First-principles data

At the one-shot HSE06 on r2SCAN+rVV10 orbitals and geometries level, a free-standing (101) film of 6 cation layers cut from tetragonal (P42/nmc) ZrO2 (indexed on a 3.6 × 3.6 × 5.2 Å cell, bare, doped with 2 Sc for Zr and 1 O vacancy per 45 Å² cell, dopants in the middle layers) (remark: not checked against measurements; the doped film is only metastable; includes a rearrangement of a face) shows a solution energy of Sc taking up bixbyite Sc₂O₃ and giving off monoclinic ZrO₂ of 0.421 eV per Sc.